optB88-vdW//rev-vdW-DF2 gives the reaction 1/2 [Cu(iPr-amd)]2(g) + 2 Al(CH3)3(g) → CuAl(s) + Al(iPr-amd)(CH3)2(g) + 4 CH3(g) (iPr-amd: N,N'-diisopropylacetamidinate) (remark: this method missed its lab check, putting depositions too far uphill) an electronic contribution to the reaction energy of 4.68 eV, a ΔG at 200 °C with each gas at 1 bar of 2.81 eV, a ΔG at 300 °C with each gas at 1 bar of 2.48 eV and a ΔG at 400 °C with each gas at 1 bar of 2.16 eV.
PBEsol on HSE06 geometries predicts that Al on Zr's site next to Ta on Hf's site in HfZrO4 (Pc) (polar orthorhombic phase, Hf and Zr in alternate (001) planes, charge +1, spin 1/2, about C1 symmetry, nucleus: O with 1 Ta at 2.04 Å and 2 Zr at 2.04 to 2.33 Å, 2.67 Å from the atom with the most spin) (remark: a lower, rearranged state exists) has a ¹⁷O A_iso of -6.43 MHz, an anisotropic ¹⁷O hyperfine coupling constant b (A∥ = a + 2b) of -12.9 MHz, an e²qQ/h for ¹⁷O of 2.12 MHz and an integrated spin magnetization in the atom's Voronoi volume of 0.081 electrons.